DFT-r2SCAN gives Ni2Pt4Al2H [Pm, No. 6] an E_f of -0.54 eV/atom.
DFT-r2SCAN predicts that ZnRh2Te2 [P3m1, No. 156] has an E_f of -0.20 eV/atom.
DFT-PBEsol gives TlPd2Se3 [R-3m, No. 166] an E_f of -0.38 eV/atom.
DFT-r2SCAN gives ScHfV2Si2 [P-3m1, No. 164] an E_f of -0.51 eV/atom.
DFT-r2SCAN predicts that Ir6Sn4GeB2 [Amm2, No. 38] has an E_f of -0.29 eV/atom.
DFT-r2SCAN predicts that ThSe [Pm-3m] has an E_f of -1.55 eV/atom.
r2SCAN+rVV10 gives Hf2CuSb3 [P-4m2, No. 115] an E_f of -0.42 eV/atom.
DFT-r2SCAN gives LaRh3Be [Pm-3m, No. 221] an E_f of -0.54 eV/atom.
DFT-r2SCAN gives VNi2Pd4Pt3 [P4/mmm, No. 123] an E_f of -0.21 eV/atom.
DFT-PBE gives BaAg2Ge2 [I4/mmm, No. 139] an E_f of -0.35 eV/atom.
optB86b-vdW gives LiBiTeO6 [R3, No. 146] an E_f of -1.13 eV/atom.
DFT-r2SCAN gives Rh8Cu3Sn6 [C2/m, No. 12] (NM calculation) an E_f of -0.35 eV/atom.
r2SCAN+rVV10 gives Rb2CuHS2 [P21/m, No. 11] an E_f of -0.87 eV/atom.
DFT-r2SCAN predicts that NiCuBe2 [Fm-3m, No. 225] has an E_f of -0.26 eV/atom.
DFT-r2SCAN predicts that Nb2SnB [P63/mmc] has an E_f of -0.48 eV/atom.
DFT-PBEsol predicts that rocksalt mercury polonide has an E_f of 0.01 eV/atom.